Simulation summary

With PET-OMat-S (machine-learned potential), we obtain for NbPdGa (P-6m2) an elastic constant C$_{44}$ of 71.45 GPa, a Poisson's ratio (Voigt–Reuss–Hill average) of 0.310, an isotropic aggregate V$_P$ of 5.288 km/s, a transverse sound velocity v$_t$ of the polycrystalline aggregate of 2.777 km/s and a Θ$_D$ (elastic) of 366.4 K.
Calculations on ordered KCaP$_{0.5}$As$_{0.5}$ (P4mm) with rMS-RPBEl yield a ΔH$_f$ of -0.82 eV/atom.
Calculations on HfFe$_5$ (F-43m) (at 7.5 GPa) with optPBE-vdW yield a DOS near E$_F$ (about ±0.2 eV) of 0.939 states/eV per atom, a spin polarization around the Fermi energy of -25.03 % and a maximum local spin moment of 2.745 Bohr magnetons.
Calculations on ordered Sn$_{0.125}$Ge$_{0.25}$Si$_{0.625}$ (I-42m) with PET-OMAD-S (machine-learned potential) yield a ΔH$_f$ of 0.05 eV/atom.
Calculations on CsMgRhCl$_6$ (P312) with BEEF-vdW yield a compression modulus of 18 GPa.
With v2-sregTM, we obtain for BaIrCl$_6$ (R-3m) a DOS near E$_F$ (about ±0.2 eV) of 0.548 states/eV per atom, a spin polarization around the Fermi energy of -74.39 % and a maximum local spin moment of 0.559 Bohr magnetons.
Calculations on SrPbO3 (C2/m) with SevenNet-l3i5+D3(BJ) (machine-learned potential) yield a G$_{Hill}$ of 21.81 GPa, an isotropic Young's modulus in the Voigt–Reuss–Hill (VRH) scheme of 60.51 GPa, a maximum zone-centre vibrational frequency of the computational cell of 553.9 cm^-1, a Poisson's ratio (Voigt–Reuss–Hill average) of 0.387, an isotropic aggregate V$_P$ of 4.177 km/s and a transverse sound velocity v$_t$ of the polycrystalline aggregate of 1.791 km/s.
Calculations on MgGa$_2$SnAs$_4$ (I-42m) with r2SCAN (remark: doubtful) yield a phonon thermal conductivity κ$_{ph}$ in the plane normal to c at 300 K of 16.17 W/(m·K).
Calculations on Sc$_3$Zn$_2$Ga (P-3m1) (+1.6% biaxial strain in the (0001) plane) with r2SCAN+rVV10 yield a DOS near E$_F$ (about ±0.2 eV) of 0.685 states/eV per atom.
With PBEsol, we obtain for AcCuSO$_6$ (P312) a magnetic moment per atom of 0.22 μB/atom.
With MACE-MPA-0 (machine-learned potential), we obtain for TaZn$_3$ (P-6m2) a compression modulus of 95 GPa.
Calculations on Y3Sc2AlN6 (C2/m) with PBEsol yield a G$_{Hill}$ of 124.6 GPa, an isotropic Young's modulus in the Voigt–Reuss–Hill (VRH) scheme of 305.5 GPa, a Poisson's ratio (Voigt–Reuss–Hill average) of 0.226, an isotropic aggregate V$_P$ of 8.206 km/s and a transverse sound velocity v$_t$ of the polycrystalline aggregate of 4.885 km/s.